Al6As5Sb in P-4m2 by WC (remark: doubtful: it includes the strain energy of another functional's geometry) → formation energy -0.39 eV per atom
Mg2CaSe3 in Immm, no. 71 by optB86b-vdW → volume 22.3 Å^3/atom